Calculated properties

GGA-PBEsol run on Pt12PdIn3 (P4/mmm, tetragonal), Cd_{In} (site 1 of 2), site fraction 1/6 finished: substitution energy = 0.73 eV